Computed values

Within B2GP-PLYP-D3(BJ)//ωB97X-D3(BJ), the gas-phase dissociation ClF4 → ClF3 + F (remark: not checked against measurements) is found to have a bond dissociation energy at 0 K of 0.46 eV.

Within r2SCAN-D4//ωB97X-D3(BJ), the gas-phase dissociation C2F3Br → C2F3 + Br (parent molecule: bromotrifluoroethylene) (remark: not checked against measurements) is found to have a bond dissociation energy at 0 K of 3.41 eV.

cleavage of the SnH(CO)–H bond in gas-phase SnH2(CO) was studied in ωB97M-V//ωB97X-D3(BJ) (remark: not checked against measurements), where its bond dissociation energy at 0 K equals 2.58 eV.

Within ωB97M-V//ωB97X-D3(BJ), the gas-phase dissociation InH2(OiPr) → InH(OiPr) + H (remark: not checked against measurements) is found to have a bond dissociation energy at 0 K of 2.97 eV.

Within B2GP-PLYP-D3(BJ)//ωB97X-D3(BJ), cleavage of the PH–Cl bond in gas-phase PHCl (remark: not checked against measurements) is found to have a bond dissociation energy at 0 K of 3.24 eV.

Within B2GP-PLYP-D3(BJ)//ωB97X-D3(BJ), the gas-phase dissociation HfH(iPr)3 → Hf(iPr)3 + H (remark: not checked against measurements) is found to have a bond dissociation energy at 0 K of 3.54 eV.

Within CCSD(T)//ωB97X-D3(BJ), the gas-phase dissociation hmds → (CH3)2SiNSi(CH3)3 + CH3 (parent molecule: bis(trimethylsilyl)aminyl radical) (remark: not checked against measurements) is found to have a bond dissociation energy at 0 K of 1.52 eV.

cleavage of the CF2–F bond in gas-phase CF3 was studied in r2SCAN-D4//ωB97X-D3(BJ) (remark: not checked against measurements), where its bond dissociation energy at 0 K equals 3.97 eV.

the gas-phase dissociation BHCl2 → BCl2 + H was studied in ωB97M-V//ωB97X-D3(BJ) (remark: not checked against measurements), where its bond dissociation energy at 0 K equals 4.51 eV.

Within B2GP-PLYP-D3(BJ)//ωB97X-D3(BJ), the gas-phase dissociation WF5(OSiMe3) → WF4(OSiMe3) + F (remark: not checked against measurements) is found to have a bond dissociation energy at 0 K of 5.05 eV.

the gas-phase dissociation Fe(dmbd)(CO)2 → Fe(dmbd)(CO) + CO (dmbd: 2,3-dimethylbutadiene) was studied in PBE0-D3(BJ)//ωB97X-D3(BJ) (remark: not checked against measurements; a ground state's spin is unsure), where its bond dissociation energy at 0 K equals 1.29 eV.

Within PBE0-D3(BJ)//ωB97X-D3(BJ), the gas-phase dissociation Se(SiMe3) → Se + SiMe3 (remark: not checked against measurements) is found to have a bond dissociation energy at 0 K of 3.45 eV.